1. scandium(III) phosphate in Pnma, orthorhombic, ion: H, by: interstitial, directions: 1: a search for hops corrected in HSE06 (with a learned potential, which alone relaxed some or all structures) migration barrier for interstitial H along the easiest path, by HSE06 0.249 eV
2. perovskite samarium scandium oxide: a search for hops corrected in HSE06 (with a learned potential, which alone relaxed some or all structures) migration barrier for interstitial H along the easiest path, by HSE06 0.579 eV
3. MgZn4O5 in P3m1, trigonal: a search for hops corrected in HSE06 (with a learned potential, which alone relaxed some or all structures) (remark: here with no correction for the supercell's size) migration barrier for interstitial H along the easiest path, by HSE06 0.745 eV
4. Li3Cr2VO6 in C2/m, ion: H, by: interstitial, directions: 1: a search for hops corrected in HSE06 (with a learned potential, which alone relaxed some or all structures) (remark: here with no correction for the supercell's size) migration barrier for interstitial H along the easiest path, by HSE06 0.563 eV